According to DFT-PBEsol, La2NiZn in Amm2, No. 38 (at 1.5 gigapascals) has a density of electronic states g(E) within roughly 0.2 eV on either side of the Fermi level of 1.065 states/eV per atom and an average electron speed at the Fermi level of 2.432 10⁵ m/s.

At the BLYP level, LuAgO in P4/nmm shows a volume per atom of 18.8 A^3/atom.

According to r²SCAN+D3(BJ)-ATM, CsCaAt3 in P63/mmc has a relative permittivity ε_r (electronic contribution, averaged over directions) of 3.660, a directionally averaged long-wavelength refractive index of 1.913 and a birefringence Δn (n_e − n_o) of -0.008.

According to PET-MAD-S 1.6+D3(BJ) (machine-learned potential), ordered CsSn0.5Ge0.5FBr2 in Pm, No. 6 has a volume per atom of 29.9 A^3/atom.